First-principles data

[EAM (force field)] AgPtPd₂ in P4/mmm: compression modulus = 183 GPa
[DFT (PBEsol)] Ca₂IrAgC in P4/mmm: compression modulus = 83 GPa
[MACE-MPA-0 (machine-learned potential)] KCu₃O₂ in P3̄m1: compression modulus = 34 GPa
[DFT (PBEsol)] CaIn₂O₄ in Fd3̄m: compression modulus = 131 GPa
[vdW-DF3-opt1] BaSr2Sb2 in P-3m1: compression modulus = 30 GPa
[hybrid DFT (HSE06)] EuPtSn₂Si in I4mm: compression modulus = 81 GPa
[PET-MAD-S 1.6+D3(BJ) (machine-learned potential)] In4GeSb2S in I-42m: compression modulus = 49 GPa
[DFT (PBEsol)] LaIn₂BiTe₂S₂ in P2/m: compression modulus = 34 GPa
[DFT (PBEsol)] Ga₂AlAs₃ in P31m: compression modulus = 70 GPa
[DFT (PBEsol)] MgAl₂SeS₃ in Cm: compression modulus = 46 GPa
[DFT (PBEsol)] IrAgSn₄ in P4/mmm: compression modulus = 85 GPa
[DFT (PBEsol)] ordered HgS₀.₁₂₅Se₀.₈₇₅ in P3m1: compression modulus = 52 GPa
[PET-OMat-S (machine-learned potential)] Hf2Ru3Ni in R-3m: compression modulus = 208 GPa
[DFT (PBEsol)] ZrSnTaSe₄Te₂ in Cm: compression modulus = 23 GPa
[PET-OMAD-S (machine-learned potential)] In3YSb2Te6 in Cm: compression modulus = 28 GPa
[SevenNet-l3i5 (machine-learned potential)] LaIn2BiTe4 in P2/m: compression modulus = 21 GPa
[MACE-MPA-0 (machine-learned potential)] CdAlGaSe₂Te₂ in C2: compression modulus = 32 GPa
[DFT (PBEsol)] AuInO2 in R-3m: compression modulus = 135 GPa
[AM05] In₃PSb₂ in Imm2: compression modulus = 47 GPa
[DFT (PBEsol)] ordered GeTe₀.₇₅Se₀.₂₅ in R3m: compression modulus = 44 GPa
[hybrid DFT (HSE06)] Sc₆SiGeC₂ in Fm3̄m: compression modulus = 115 GPa
[DFT (PBEsol)] ZrTiPd in P4/mmm: compression modulus = 143 GPa
[MACE-MPA-0 (machine-learned potential)] ScY2AlN4 in P2/m: compression modulus = 178 GPa
[hybrid DFT (HSE06)] Sc₂PdCu in P4/mmm: compression modulus = 102 GPa